DFT results

| Crystal | Symmetry | System | Method | Remark | ΔE<sub>f</sub> relative to the most stable Zn site (Co-rich limit set by E<sub>f</sub> = 0 for a native defect) [eV] | ΔE<sub>f</sub> relative to the most stable Zn site (Si-rich limit set by E<sub>f</sub> = 0 for a native defect) [eV] | ΔE<sub>f</sub> relative to the most stable Zn site (midpoint chemical potentials) [eV] |
|---|---|---|---|---|---|---|---|
| cubic CoSi<sub>2</sub> (cobalt disilicide) | No. 225 | Zn incorporated on the Si sublattice (Zn<sub>Si</sub>) | RPBE | not checked against measurements | 0.00 | 0.75 | 0.07 |